rev-vdW-DF2 predicts that SiHCl₃ on Si-terminated h-MoSi₂(101̄1) has a length of the longest Cl-Si bond within the adsorbed species of 2.05 angstrom and a d(Si–H) in the adsorbate of 1.48 angstrom.